Ba₂InGaBi₂ in Pm, #6; PBEsol; energy of mixing from BaGaBi and BaInBi in the P3m1 structure: 4.398 meV/atom